H interstitial near the interface between HfO₂/SiO₂ and Si₀.₇₅Ge₀.₂₅(001) strained to Si, 1.0 Å into the Si0.75Ge0.25 from interface 1, the upper (001) face of Si0.75Ge0.25 against SiO2, bonded to 2 Si at charge +1, bonded to 1 Si at charge -1, Fermi level at the VBM of Si0.75Ge0.25, against H2 molecules by r²SCAN (remark: one site in one model; probably a metastable form; its depth differs with its charge; not checked against measurements) -> E_f (q = -1) 1.45 eV
Si(ads) on IrAl(110), Al/Ir-terminated by rev-vdW-DF2 (remark: this method missed its lab check) -> formation energy referenced to gas-phase SiH₄ and H₂ -0.89 eV
F_O in amorphous In-Ga-Zn-O (In:Ga:Zn = 1:1:2), at an O site originally bonded to In at 2.04 Å, Zn at 2.07 Å, Zn at 2.10 Å, In at 2.17 Å, Fermi level at the conduction band minimum, against ½F2 and ½O2 by r²SCAN (remark: a learned potential made the glass; not checked against measurements; one site in one model) -> E_f (q = +1) -0.99 eV
Al(CH3CH(CH2)CH3)(EtCp) adsorbed on Al/Ni-terminated NiAl(110) by RPBE//rev-vdW-DF2 (remark: the same calculation in rev-vdW-DF2 missed its lab check) -> formation energy relative to Al(s), CH₄(g) and H₂(g) 11.14 eV
water interstitial (H2O or 2 OH) in a-InGaZnO₄ (low density, 5.24 g cm⁻³), at a site beside a void where it rests at charge 0 as two hydroxyls, with O bonded to Ga at 1.97 Å, Zn at 2.06 Å, In at 2.42 Å, and O bonded to Ga at 1.96 Å, Ga at 1.98 Å, Fermi level at the conduction band minimum, against water vapour by HISS (remark: a learned potential made the glass; not checked against measurements, and a related check on crystals missed; without dispersion; one site in one model) -> E_f (q = 0) -1.35 eV
Mo((CH3)3CN)2(HN(CH3)2)(NH) adsorbed on Mo/N-terminated β-Mo2N(001) by r²SCAN+rVV10//rev-vdW-DF2 (remark: the same calculation in rev-vdW-DF2 missed its lab check) -> formation energy relative to Mo(s), CH₄(g), NH₃(g) and H₂(g) 4.65 eV
Mo(110) with adsorbed Mo(CH₂CHCH₂) by rev-vdW-DF2 (remark: this method missed its lab check) -> formation energy relative to Mo(s), CH₄(g) and H₂(g) 2.35 eV
c-CH(O)CH₂CH₂CHCHCH₂CH₂CH/Ir(111) by rev-vdW-DF2 (remark: this method missed its lab check; some starts fell apart, so it may be short-lived) -> energy of formation from H₂O(g), CH₄(g) and H₂(g) 6.78 eV
N_O in amorphous In-Ga-Zn-O (In:Ga:Zn = 3:2:1), original O coordination: 1 Ga at 1.87 Å, 2 Zn at 2.04 and 2.09 Å, 1 In at 2.10 Å, electron chemical potential at the CBM, referred to half a molecule each of N₂ and O₂ by r²SCAN (remark: a learned potential made the glass; not checked against measurements, and a related check on crystals missed; a single hole may be bound too weakly; one site in one model) -> E_f (q = 0) 4.95 eV
Ru(cyclo[CCHCHCHCHCH])/Ru(10-11) by RPBE//rev-vdW-DF2 (remark: the same calculation in rev-vdW-DF2 missed its lab check) -> formation energy relative to Ru(s), CH₄(g) and H₂(g) 7.47 eV
NH₂(ads) on CoSi₂(110) with Co/Si termination by RPBE//rev-vdW-DF2 (remark: the same calculation in rev-vdW-DF2 missed its lab check) -> formation energy referenced to gas-phase NH₃ and H₂ -0.58 eV
single N₂ molecule in an interstitial position in amorphous 2:1 In-Zn oxide, relative to N₂ gas with EF at the conduction band minimum, for a void-adjacent site whose q = 0 configuration is N₂ bound end-on to Zn at 2.43 Å, distal N not metal-bound by HISS (remark: a learned potential made the glass; not checked against measurements; without dispersion; one site in one model) -> E_f (q = 0) 1.84 eV
oxygen vacancy (V_O) in amorphous indium gallium zinc oxide with In:Ga:Zn = 2:1:1, mean over sites, EF = E_CBM, vs. ½O₂ by DD-PBE0 (remark: a learned potential made the glass; not checked against measurements; some of its traps are shallow in r2SCAN, and may ionise in a larger cell) -> E_f (q = 0) 3.49 eV
Mo(CO)5 adsorbed on Si-terminated tetragonal MoSi2(112) by r²SCAN+rVV10//rev-vdW-DF2 (remark: the same calculation in rev-vdW-DF2 missed its lab check) -> formation energy relative to Mo(s), CH₄(g), H₂O(g) and H₂(g) 9.70 eV
F_O in amorphous In-Ga-Zn-O (In:Ga:Zn = 1:3:2), original O coordination: 1 Ga at 1.85 Å, 2 In at 2.06 and 2.12 Å, 1 Zn at 2.47 Å, electron chemical potential at the CBM, referred to half a molecule each of F₂ and O₂ by DD-PBE0 (remark: a learned potential made the glass; not checked against measurements; one site in one model; the ion has left its site, so it's more like an interstitial near a neutral vacancy) -> E_f (q = -1) 0.18 eV
interstitial O in amorphous Ga-Zn oxide (Ga:Zn = 1:5), at a site where it rests at charge 0 as a peroxide ion, with O bonded to Zn at 1.94 Å, Zn at 2.00 Å, and O bonded to Zn at 1.96 Å, Zn at 1.97 Å, Fermi level at the conduction band minimum, against ½O2 by HSE06 (relaxed in HSE06) (remark: a learned potential made the glass; not checked against measurements, and a related check on crystals missed; one site in one model) -> E_f (q = 0) 0.74 eV, E_f (q = -1) -0.13 eV, E_f (q = -2) -1.55 eV